| compound | space group | case | functional | energy relative to the unstrained cell [meV/atom] | mean in-plane stress, positive in tension [GPa] |
|---|---|---|---|---|---|
| Al3Ga2Sb2As3 | Cm | -0.5% biaxial strain in the (001) plane | DFT (r2SCAN) | 0.496 | -0.635 |
| Cu3Sc3Se8Si | P-4 | (001)-plane biaxial strain: -1.2% | r2SCAN+SOC | 0.676 | -0.369 |